When YPbGe (Pm, no. 6) is calculated with r2SCAN, the density is 8.142 g/cm³, the mean distance to the nearest neighbour is 2.972 Å, the mean distance from Ge to its 2 nearest neighbours is 2.917 Å and the mean distance from Pb to its 2 nearest neighbours is 2.917 Å.
When BSe (P-3m1) is calculated with r²SCAN+D3(BJ), the density is 4.551 g/cm³, the mean distance to the nearest neighbour is 1.885 Å, the lattice constant a is 3.252 Å and the mean distance from the Se site to its 3 nearest neighbours is 2.090 Å.
When Ba2Al4Si3As (P-4m2, no. 115) is calculated with r2SCAN, the density is 4.019 g/cm³, the mean distance to the nearest neighbour is 2.785 Å, the lattice constant a is 4.778 Å, the lattice constant c is 9.806 Å and the mean distance from the As site to its 4 nearest neighbours is 2.621 Å.
When CdPbTeO6 (P312, no. 149) is calculated with HSE06, the density is 7.432 g/cm³, the mean distance to the nearest neighbour is 2.003 Å, the lattice constant a is 5.393 Å, the lattice constant c is 4.819 Å and the mean distance from the Pb site to its 6 nearest neighbours is 2.150 Å.
When yttrium sulfide fluoride (P-6m2, no. 187) is calculated with r2SCAN, the density is 4.598 g/cm³, the mean distance to the nearest neighbour is 2.488 Å, the lattice constant a is 3.903 Å, the lattice constant c is 3.832 Å and the mean distance from the S site to its 12 nearest neighbours is 2.958 Å. As measured, YSF (hexagonal β, P63/mmc) has a density of 3.93 g/cm³ (293 K, directly measured, not X-ray, direct density measurement).
We ran r2SCAN on K2InBiCl6 (R3, no. 146) and found that its density is 2.999 g/cm³, its mean distance to the nearest neighbour is 2.846 Å, its lattice constant a is 7.709 Å, its lattice constant c is 19.84 Å and its mean distance from the K site to its 6 nearest neighbours is 3.185 Å.
We ran r2SCAN on AgYS2 (I41/amd) and found that its density is 4.930 g/cm³, its mean distance to the nearest neighbour is 2.728 Å, its lattice constant a is 5.436 Å, its lattice constant c is 11.89 Å and its mean distance from the Ag site to its 6 nearest neighbours is 2.889 Å.
When bismuth sulfide bromide (P21/m, no. 11) is calculated with HSE06+D3, the density is 5.559 g/cm³, the mean distance to the nearest neighbour is 2.774 Å, the lattice constant a is 6.969 Å, the lattice constant b is 4.082 Å, the lattice constant c is 7.269 Å and the β of the conventional cell is 112.0 °. In the lab, BiSBr (Pnma) shows a density of 6.83 g/cm³ (298 K, X-ray).